First-principles data

| Formula | Space group | Functional | per-axis RMS thermal displacement of Mg atoms at 298 K from HSE06 [Å] | Average vibrational frequency of Mg (HSE06) [cm^-1] |
|---|---|---|---|---|
| MgFeCrO4 | #74 | harmonic phonons in HSE06 (as a correction to r2SCAN's, with PBEsol+U's Born charges) | 0.069 | 345 |
| LiMgFeO3 | #44 | harmonic phonons in HSE06 (as a correction to r2SCAN's, with PBEsol+U's Born charges) | 0.066 | 349 |